Calculated properties

formula	space group	method	remark	result
tetragonal LaEu$_{3}$Fe$_{4}$C$_{4}$	I4mm	MACE-MPA-0 (machine-learned potential)	doubtful: it relaxed to a cell whose proportions differ from the given one's by over 8%	G$_{VRH}$ 39.20 GPa; modulus of elasticity (Hill average) 100.2 GPa; C$_{11}$ 159.5 GPa; C$_{12}$ 34.19 GPa; C$_{13}$ 43.67 GPa; C$_{33}$ 119.9 GPa
hexagonal LaZnGe	P6/mmm	MACE-MPA-0 (machine-learned potential)	-	G$_{VRH}$ 21.04 GPa; modulus of elasticity (Hill average) 56.52 GPa; C$_{11}$ 92.20 GPa; C$_{12}$ 60.06 GPa; C$_{13}$ 45.41 GPa; C$_{33}$ 68.78 GPa
orthorhombic Y$_{6}$Zn$_{3}$Al$_{2}$Ga	Immm	SevenNet-l3i5 (machine-learned potential)	-	G$_{VRH}$ 21.18 GPa; modulus of elasticity (Hill average) 57.24 GPa; highest Gamma-point phonon wavenumber of the calculated cell 223.5 cm⁻¹; ΔE$_{mix}$ vs. Fm$\bar{3}$m Y$_{2}$ZnAl and Fm$\bar{3}$m Y$_{2}$ZnGa 1.190 meV/atom; ν$_{VRH}$ 0.352; longitudinal wave velocity of the polycrystalline aggregate 4.270 km s⁻¹
orthorhombic RuPtCuAl$_{3}$	Amm2	PET-MAD-S 1.6 (machine-learned potential)	-	G$_{VRH}$ 72.55 GPa; modulus of elasticity (Hill average) 187.3 GPa; ν$_{VRH}$ 0.290; longitudinal wave velocity of the polycrystalline aggregate 5.301 km s⁻¹; S-wave velocity of the polycrystalline material 2.881 km s⁻¹; θ$_{D}$ from the mean sound velocity 397.5 K
monoclinic BiSbSSe$_{2}$	Cm	SevenNet-0+D3(BJ) (machine-learned potential)	-	G$_{VRH}$ 13.35 GPa; modulus of elasticity (Hill average) 36.09 GPa; highest Gamma-point phonon wavenumber of the calculated cell 231.9 cm⁻¹; ν$_{VRH}$ 0.352
Zr6C5	C2/m	PET-OMAD-S (machine-learned potential)	-	G$_{VRH}$ 127.7 GPa; modulus of elasticity (Hill average) 302.9 GPa; ν$_{VRH}$ 0.186; longitudinal wave velocity of the polycrystalline aggregate 7.107 km s⁻¹; S-wave velocity of the polycrystalline material 4.414 km s⁻¹; θ$_{D}$ from the mean sound velocity 601.2 K
rhombohedral Li$_{2}$MgZnH$_{6}$	R3	DFT (PBEsol)	-	G$_{VRH}$ 30.08 GPa; modulus of elasticity (Hill average) 73.96 GPa; highest Gamma-point phonon wavenumber of the calculated cell 1435 cm⁻¹; ν$_{VRH}$ 0.230; longitudinal wave velocity of the polycrystalline aggregate 6.405 km s⁻¹; S-wave velocity of the polycrystalline material 3.795 km s⁻¹
monoclinic Ge$_{4}$SSe$_{2}$Te	C2/m	PET-OMAD-S (machine-learned potential)	-	G$_{VRH}$ 32.78 GPa; modulus of elasticity (Hill average) 83.61 GPa; ν$_{VRH}$ 0.275; longitudinal wave velocity of the polycrystalline aggregate 4.283 km s⁻¹; S-wave velocity of the polycrystalline material 2.385 km s⁻¹; θ$_{D}$ from the mean sound velocity 282.6 K
monoclinic Li$_{2}$ZrSe$_{3}$	C2/m	PET-OMAD-S (machine-learned potential)	-	G$_{VRH}$ 25.58 GPa; modulus of elasticity (Hill average) 63.26 GPa; highest Gamma-point phonon wavenumber of the calculated cell 295.8 cm⁻¹; ν$_{VRH}$ 0.237; longitudinal wave velocity of the polycrystalline aggregate 3.953 km s⁻¹; S-wave velocity of the polycrystalline material 2.321 km s⁻¹
tetragonal TiSi$_{3}$C$_{4}$	P$\bar{4}$m2	PET-OMat-S (machine-learned potential)	-	G$_{VRH}$ 84.77 GPa; modulus of elasticity (Hill average) 221.2 GPa; C$_{11}$ 407.1 GPa; C$_{12}$ 32.63 GPa; C$_{13}$ 122.3 GPa; C$_{33}$ 330.8 GPa
tetragonal Ba$_{3}$La	P4/mmm	PET-MAD-S 1.6 (machine-learned potential)	-	G$_{VRH}$ 6.01 GPa; modulus of elasticity (Hill average) 15.12 GPa; C$_{11}$ 13.00 GPa; C$_{12}$ 7.00 GPa; C$_{13}$ 10.18 GPa; C$_{33}$ 16.75 GPa
tetragonal Ga$_{5}$NAs$_{4}$	I$\bar{4}$m2	DFT (PBEsol)	-	G$_{VRH}$ 45.67 GPa; modulus of elasticity (Hill average) 115.3 GPa; C$_{11}$ 150.4 GPa; C$_{12}$ 37.99 GPa; C$_{13}$ 58.12 GPa; C$_{33}$ 117.4 GPa
Ag1 Au6 Li1 Zn4	#139	PET-OMAD-S (machine-learned potential)	doubtful: it relaxed to a cell whose proportions differ from the given one's by over 8%	G$_{VRH}$ 22.94 GPa; modulus of elasticity (Hill average) 64.71 GPa; highest Gamma-point phonon wavenumber of the calculated cell 309.6 cm⁻¹; ΔE$_{mix}$ vs. P4/mmm Au$_{3}$AgZn$_{2}$ and P4/mmm Au$_{3}$LiZn$_{2}$ -3.479 meV/atom; ν$_{VRH}$ 0.410; longitudinal wave velocity of the polycrystalline aggregate 3.289 km s⁻¹
tetragonal ZnHg$_{4}$Se$_{2}$Te$_{3}$	I$\bar{4}$m2	PET-MAD-S 1.6 (machine-learned potential)	-	G$_{VRH}$ 14.89 GPa; modulus of elasticity (Hill average) 40.07 GPa; C$_{11}$ 66.98 GPa; C$_{12}$ 23.65 GPa; C$_{13}$ 37.92 GPa; C$_{33}$ 55.72 GPa
orthorhombic K$_{2}$Na$_{2}$MgZn$_{3}$P$_{4}$	Fmm2	PET-MAD-S 1.6 (machine-learned potential)	-	G$_{VRH}$ 21.77 GPa; modulus of elasticity (Hill average) 52.60 GPa; highest Gamma-point phonon wavenumber of the calculated cell 346.7 cm⁻¹; ΔE$_{mix}$ vs. P4mm KNaMg$_{2}$P$_{2}$ and P4mm KNaZn$_{2}$P$_{2}$ -2.61 meV/atom; ν$_{VRH}$ 0.208; longitudinal wave velocity of the polycrystalline aggregate 4.431 km s⁻¹
orthorhombic In$_{3}$AlAs$_{2}$Sb$_{2}$	Fmm2	DFT (PBEsol)	-	G$_{VRH}$ 24.93 GPa; modulus of elasticity (Hill average) 64.35 GPa; ν$_{VRH}$ 0.291; empirical-model Hv 3.764 GPa; longitudinal wave velocity of the polycrystalline aggregate 3.989 km s⁻¹; S-wave velocity of the polycrystalline material 2.166 km s⁻¹
hexagonal RbAgTe	P6$_{3}$/mmc	PET-OMat-S+D3(BJ) (machine-learned potential)	-	G$_{VRH}$ 16.01 GPa; modulus of elasticity (Hill average) 39.74 GPa; C$_{11}$ 70.00 GPa; C$_{12}$ 29.34 GPa; C$_{13}$ 10.13 GPa; C$_{33}$ 26.43 GPa
hexagonal Ta$_{2}$NbN$_{3}$	P$\bar{6}$2c	PET-OMat-S (machine-learned potential)	-	G$_{VRH}$ 175.1 GPa; modulus of elasticity (Hill average) 440.3 GPa; C$_{11}$ 507.1 GPa; C$_{12}$ 217.0 GPa; C$_{13}$ 163.9 GPa; C$_{33}$ 622.9 GPa
monoclinic Sc$_{6}$Se$_{3}$Te$_{2}$O	C2/m	SevenNet-l3i5 (machine-learned potential)	-	G$_{VRH}$ 37.65 GPa; modulus of elasticity (Hill average) 97.92 GPa; highest Gamma-point phonon wavenumber of the calculated cell 416.0 cm⁻¹; ΔE$_{mix}$ vs. R$\bar{3}$m Sc$_{2}$SeTe and R$\bar{3}$m Sc$_{2}$SeO 33.57 meV/atom; ν$_{VRH}$ 0.300; longitudinal wave velocity of the polycrystalline aggregate 4.988 km s⁻¹
cubic TiOs$_{2}$Sn	Fm$\bar{3}$m	SevenNet-l3i5 (machine-learned potential)	-	G$_{VRH}$ 30.18 GPa; modulus of elasticity (Hill average) 87.05 GPa; C$_{11}$ 263.1 GPa; C$_{12}$ 244.8 GPa; C$_{44}$ 63.31 GPa; ν$_{VRH}$ 0.442
MgCoGa	I4mm	SevenNet-0 (machine-learned potential)	doubtful: it relaxed to a cell whose proportions differ from the given one's by over 8%	G$_{VRH}$ 27.87 GPa; modulus of elasticity (Hill average) 75.80 GPa; C$_{11}$ 145.2 GPa; C$_{12}$ 77.53 GPa; C$_{13}$ 83.04 GPa; C$_{33}$ 84.81 GPa
hexagonal Sr$_{2}$NiAl$_{2}$Ga	P$\bar{6}$m2	MACE-MPA-0 (machine-learned potential)	-	G$_{VRH}$ 23.76 GPa; modulus of elasticity (Hill average) 60.46 GPa; C$_{11}$ 85.15 GPa; C$_{12}$ 40.28 GPa; C$_{13}$ 25.17 GPa; C$_{33}$ 58.89 GPa
orthorhombic Al$_{4}$P$_{2}$AsSb	Pmm2	GFN1-xTB (tight binding)	-	G$_{VRH}$ 28.50 GPa; modulus of elasticity (Hill average) 75.30 GPa; ν$_{VRH}$ 0.321; empirical-model Hv 4.304 GPa; longitudinal wave velocity of the polycrystalline aggregate 5.615 km s⁻¹; S-wave velocity of the polycrystalline material 2.884 km s⁻¹
orthorhombic RuCu$_{3}$	Pmmm	PET-MAD-S 1.6 (machine-learned potential)	-	G$_{VRH}$ 62.90 GPa; modulus of elasticity (Hill average) 168.3 GPa; ν$_{VRH}$ 0.338; longitudinal wave velocity of the polycrystalline aggregate 5.077 km s⁻¹; S-wave velocity of the polycrystalline material 2.513 km s⁻¹; θ$_{D}$ from the mean sound velocity 365.2 K
Ca2HfZrGe2O10	P-1	SevenNet-0 (machine-learned potential)	-	G$_{VRH}$ 48.11 GPa; modulus of elasticity (Hill average) 123.4 GPa; ν$_{VRH}$ 0.282; longitudinal wave velocity of the polycrystalline aggregate 5.641 km s⁻¹; S-wave velocity of the polycrystalline material 3.106 km s⁻¹; θ$_{D}$ from the mean sound velocity 431.4 K
tetragonal Ni$_{2}$AuPb	P4/mmm	SevenNet-0 (machine-learned potential)	-	G$_{VRH}$ 23.83 GPa; modulus of elasticity (Hill average) 67.15 GPa; C$_{11}$ 164.9 GPa; C$_{12}$ 94.87 GPa; C$_{13}$ 109.4 GPa; C$_{33}$ 153.0 GPa
Li4SO3H4	Pm	MACE-MPA-0 (machine-learned potential)	-	G$_{VRH}$ 19.34 GPa; modulus of elasticity (Hill average) 49.54 GPa; highest Gamma-point phonon wavenumber of the calculated cell 3599 cm⁻¹; ν$_{VRH}$ 0.281; longitudinal wave velocity of the polycrystalline aggregate 6.372 km s⁻¹; S-wave velocity of the polycrystalline material 3.519 km s⁻¹
tetragonal LaNiAs	I4$_{1}$md	SevenNet-0 (machine-learned potential)	-	G$_{VRH}$ 29.68 GPa; modulus of elasticity (Hill average) 80.86 GPa; C$_{11}$ 133.3 GPa; C$_{12}$ 68.27 GPa; C$_{13}$ 83.49 GPa; C$_{33}$ 150.4 GPa
cubic BaCaGe$_{2}$O$_{6}$	Fm$\bar{3}$m	rigid-ion Morse (force field)	-	G$_{VRH}$ 107.9 GPa; modulus of elasticity (Hill average) 274.0 GPa; C$_{11}$ 280.0 GPa; C$_{12}$ 158.1 GPa; C$_{44}$ 158.0 GPa; ν$_{VRH}$ 0.270
Sr3LaY3O9	R3	DFT (PBEsol)	-	G$_{VRH}$ 31.19 GPa; modulus of elasticity (Hill average) 85.72 GPa; C$_{11}$ 180.7 GPa; C$_{12}$ 93.62 GPa; C$_{13}$ 66.68 GPa
orthorhombic TiNb$_{2}$Mo$_{3}$	Amm2	PET-MAD-S 1.6 (machine-learned potential)	-	G$_{VRH}$ 51.97 GPa; modulus of elasticity (Hill average) 140.0 GPa; ν$_{VRH}$ 0.347; longitudinal wave velocity of the polycrystalline aggregate 5.057 km s⁻¹; S-wave velocity of the polycrystalline material 2.446 km s⁻¹; θ$_{D}$ from the mean sound velocity 320.7 K
Ta5Pt	Cmmm	MACE-MPA-0 (machine-learned potential)	-	G$_{VRH}$ 61.34 GPa; modulus of elasticity (Hill average) 169.2 GPa; ν$_{VRH}$ 0.380; longitudinal wave velocity of the polycrystalline aggregate 4.280 km s⁻¹; S-wave velocity of the polycrystalline material 1.885 km s⁻¹; θ$_{D}$ from the mean sound velocity 243.4 K